hashemite (barium chromate) by r2SCAN, of the electrons alone, at long wavelengths -> linear birefringence 0.008, refractive index n 1.856; vs experimental value: refractive index = 1.96 (hashemite, at 589 nm, orthorhombic)